First-principles data

compound	symmetry	functional	result
Zr5Al2Sb	#140	r²SCAN	plasma frequency 2.35 eV; rms Fermi velocity 2.13 ×10⁵ m/s; resistivity times mean free path 20.5 ×10⁻¹⁶ Ω m²; lowest plasma frequency 2.06 eV; highest plasma frequency 2.48 eV; resistivity times mean free path along best axis 18.7 ×10⁻¹⁶ Ω m²
Pd8CuIn2	#12	r²SCAN	plasma frequency 4.53 eV; rms Fermi velocity 5.65 ×10⁵ m/s; resistivity times mean free path 15.0 ×10⁻¹⁶ Ω m²; lowest plasma frequency 3.98 eV; highest plasma frequency 5.06 eV; resistivity times mean free path along best axis 13.2 ×10⁻¹⁶ Ω m²
Mg2Ni2Ga	Immm	r²SCAN	plasma frequency 5.97 eV; rms Fermi velocity 6.88 ×10⁵ m/s; resistivity times mean free path 10.0 ×10⁻¹⁶ Ω m²; lowest plasma frequency 4.59 eV; highest plasma frequency 7.55 eV; resistivity times mean free path along best axis 6.68 ×10⁻¹⁶ Ω m²
Ag5Sb	C2/m	r²SCAN	plasma frequency 5.92 eV; rms Fermi velocity 9.07 ×10⁵ m/s; resistivity times mean free path 13.7 ×10⁻¹⁶ Ω m²; lowest plasma frequency 5.08 eV; highest plasma frequency 6.80 eV; resistivity times mean free path along best axis 10.9 ×10⁻¹⁶ Ω m²
Fe2(PO4)3	#167	r²SCAN+U	plasma frequency 0.25 eV; rms Fermi velocity 0.67 ×10⁵ m/s; resistivity times mean free path 569 ×10⁻¹⁶ Ω m²; lowest plasma frequency 0.24 eV; highest plasma frequency 0.26 eV; resistivity times mean free path along best axis 558 ×10⁻¹⁶ Ω m²
FeB-type hafnium monoboride	-	r²SCAN	plasma frequency 4.86 eV; rms Fermi velocity 5.62 ×10⁵ m/s; resistivity times mean free path 11.9 ×10⁻¹⁶ Ω m²; lowest plasma frequency 3.88 eV; highest plasma frequency 6.37 eV; resistivity times mean free path along best axis 7.03 ×10⁻¹⁶ Ω m²
Nb4Al2C	#227	r²SCAN	plasma frequency 2.30 eV; rms Fermi velocity 3.23 ×10⁵ m/s; resistivity times mean free path 32.0 ×10⁻¹⁶ Ω m²
BaZn2Sn2	#139	r²SCAN	plasma frequency 3.54 eV; rms Fermi velocity 7.72 ×10⁵ m/s; resistivity times mean free path 32.4 ×10⁻¹⁶ Ω m²; lowest plasma frequency 2.72 eV; highest plasma frequency 3.88 eV; resistivity times mean free path along best axis 28.1 ×10⁻¹⁶ Ω m²